Calculated properties

crystal & space group & system & theory & remark & result \\
\hline
Na2UO2(P2O7) & Pna21 & O vacancy, site 4a at 0.22 0.53 0.25 & r2SCAN with HSE06 band edges & further charges may be stable & unpaired electrons (charge +2) 0.00; unpaired electrons (charge +1) 1; unpaired electrons (charge 0) 2 \\
rhombohedral BiAlO$_{3}$ & R3m & (11$\bar{2}$0) slab, O-terminated, with BiAlO beneath, from the bulk band edges & r²SCAN & - & ionization potential 6.35 eV \\